r²SCAN predicts that Mo3N4 (Pnnm) has a compression modulus of 274 GPa.

r2SCAN+U+rVV10 gives CoAl(BO3)2 (R-3) a compression modulus of 238 GPa.

r²SCAN gives Pd2I3Br (C2221) a compression modulus of 9 GPa.

r²SCAN gives Sr2In3GaAs4 (P3m1) a compression modulus of 52 GPa.

r²SCAN predicts that Co3Mn (I4/mmm) has a compression modulus of 185 GPa.

r2SCAN+rVV10 predicts that Li17Mg5Pd7Ge7Te4 (R3m) has a compression modulus of 56 GPa.

r2SCAN+rVV10 predicts that Na3Te2I (P63/mmc) has a compression modulus of 19 GPa.

r²SCAN predicts that KI (P63/mmc) has a compression modulus of 12 GPa. Measurements on KI (rocksalt, Fm-3m) find a bulk modulus of 11.7 GPa (293 K).

r²SCAN gives Cu2YSi2 (I4/mmm) a compression modulus of 125 GPa.

r²SCAN gives Li4B3C5 (Pmm2) a compression modulus of 172 GPa.

r2SCAN+U predicts that NiCu2O3 (Pmmn) has a compression modulus of 127 GPa.

r²SCAN predicts that Ga2GeTe (I-42d) has a compression modulus of 54 GPa.

r2SCAN+rVV10 gives Bi2Pb3Te6 (Fddd) a compression modulus of 37 GPa.

r²SCAN predicts that NiCoH2 (Pmma) has a compression modulus of 194 GPa.

r²SCAN gives InBiLi2S4 (P2/c) a compression modulus of 52 GPa.

r²SCAN gives Hf2O3 (P-4m2) a compression modulus of 260 GPa.

r²SCAN gives CoFe6V (I4/mmm) a compression modulus of 174 GPa.

r²SCAN predicts that Pb15Ti16SnO48 (P4mm) has a compression modulus of 73 GPa.

r²SCAN predicts that MgZrN2 (I41/amd) has a compression modulus of 198 GPa.

r²SCAN gives SrB5C (P4mm) a compression modulus of 177 GPa.

r²SCAN predicts that SnY3N (Pm-3m) has a compression modulus of 95 GPa.

r²SCAN predicts that Ta6O7 (Fm-3m) has a compression modulus of 267 GPa.

r²SCAN predicts that Cr2Mg6S9 (P-31m) has a compression modulus of 76 GPa.

r²SCAN gives Cu3SiAsSe3 (Pmn21) a compression modulus of 73 GPa.